low-density amorphous InGaZnO₄ (5.53 g/cm³), O atom (bonded to 1 In, 1 Ga and 1 Zn; 3.02 Å from the defect) at an O vacancy holding one H (charge -1; as H on metal; the missing O was bonded to 1 Ga and 2 Zn; nearest metals Zn at 1.8 Å, Zn at 2.5 Å, Ga at 2.7 Å, Zn at 3.4 Å and Ga at 3.8 Å) by DFT-r2SCAN (remark: such values missed their lab check; a learned potential made the glass; metals trap two of the electrons, and in HSE06 such forms are almost never as stable as charge +1) -> ¹⁷O quadrupole coupling constant (C_Q) 4.69 MHz, quadrupolar asymmetry 0.28